Computed values

* Mg4CdTe5 (space group I-4): r²SCAN+rVV10 shear modulus 13 GPa, Young's modulus 36 GPa
* Sr4V4O11 (space group Pm): r²SCAN+U shear modulus 79 GPa, Young's modulus 200 GPa
* β′-As2Te3: r²SCAN+rVV10 shear modulus 20 GPa, Young's modulus 48 GPa
* ordered GeTe0.5Se0.5 (space group Pm): r²SCAN+rVV10 shear modulus 25 GPa, Young's modulus 61 GPa